| crystal | symmetry | case | theory | remark | result |
|---|---|---|---|---|---|
| monoclinic HfO2 | P21/c, no. 14 | oxygen interstitial complexed with a substitutional zirconium impurity at the hafnium site, charge +2, atom: Zr with 7 O at 2.05 to 2.41 Å, part of the defect | r2SCAN ΔSCF | such values missed their lab check, which had only other elements | Zr 3d BE shift due to initial-state effects, relative to the Zr-on-Hf defect at q = 0 0.63 eV |
| monoclinic ZrO2 | - | zirconium interstitial, charge +2, atom: Zr with 7 O at 2.06 to 2.28 Å, 4.3 Å from the defect | r2SCAN ΔSCF | such values missed their lab check, which had only other elements | Zr 3d BE shift due to initial-state effects, relative to the perfect lattice 0.46 eV |